Simulation summary

| compound | symmetry | system | method | remark | result |
|---|---|---|---|---|---|
| SrZrSi2O7 | C2 | - | DFT (r2SCAN) | - | rms atomic displacement of strontium per Cartesian direction at 298 K 0.097 angstrom; rms atomic displacement of zirconium per Cartesian direction at 298 K 0.061 angstrom; rms atomic displacement of silicon per Cartesian direction at 298 K 0.062 angstrom; rms atomic displacement of oxygen per Cartesian direction at 298 K 0.086 angstrom |
| Y3FeIn2Al3 | P-62m | - | r2SCAN+SOC | - | MAE per unit volume 0.097 MJ/m³; magnetic anisotropy energy (MAE) 0.12 meV per magnetic atom |
| YNiIr2Si2 | Imma | Mössbauer signal from 193Ir nuclei | DFT (r2SCAN) | - | quadrupole splitting ΔEQ of Ir 0.96 mm/s; Ir-site Vzz 5.84 ×10²¹ V/m²; η of the EFG at Ir 0.64 |
| tetragonal TaP (001) on monoclinic SrSiO3 (11-1) | - | - | r2SCAN+rVV10 with HSE06 band edges | this method failed a lab check: a barrier's change between two metals on one substrate | n-SBH 2.19 eV; p-SBH 4.26 eV |
| Ba2Pb | Pnma | conduction electrons | r2SCAN+SOC | The undoped crystal's own electrons and holes change the coefficient by 10 μV/K or more up to 10¹⁸ per cm³ at 300 K, up to 10¹⁹ at 600 K and up to 10²⁰ at 900 K, and the second set's often at heavier doping and lower temperature too. Those values hang on the gap, and on giving electrons and holes the same relaxation time. r2SCAN usually makes a gap too narrow | maximum power factor divided by relaxation time at 600 K with a Seebeck coefficient magnitude of at least 100 μV/K 9.8 ×10¹⁰ W/(m K² s) |
| CsRbBiF6 | P-31c | - | DFT (r2SCAN) | - | minimum Bi–F interatomic distance 2.14 angstrom; minimum Rb–F interatomic distance 2.83 angstrom; minimum Cs–F interatomic distance 3.01 angstrom |
| F-43m CdS(111)A on R3m Sb2TeSe2(0001) | - | - | r2SCAN+rVV10 | - | dipole potential step across the interface 0.46 eV |
| GaAl3N4 | Pm | - | DFT (r2SCAN) | signs depend on the cell's orientation | electro-optic coefficient r33 -0.11 pm/V |
| Pnma BaCO3(101) on Cmc21 SrBi2Ta2O9(100) | - | - | r2SCAN+rVV10 | - | W_sep 0.60 J m⁻²; dipole potential step across the interface 0.75 eV |
| TaNi2Au | I-4m2 | - | DFT (r2SCAN) | - | Ta-site Vzz 7.69 ×10²¹ V/m²; magnitude of e²qQ/h at the Ta site 589 MHz; highest Ta NQR frequency 126 MHz; Au-site Vzz -8.74 ×10²¹ V/m²; η of the EFG at Au 0.00 |
| Ba8IrPd3 | C222 | Mössbauer signal from 193Ir nuclei | DFT (r2SCAN) | - | quadrupole splitting ΔEQ of Ir 0.36 mm/s; Ir-site Vzz 2.32 ×10²¹ V/m²; η of the EFG at Ir 0.15 |
| orthorhombic Ag2SiO3 (011) deposited on cubic PbSe (110) | - | - | r2SCAN+rVV10 with HSE06 band edges | this method missed its lab check | CBM of Ag2SiO3 relative to PbSe 0.47 eV |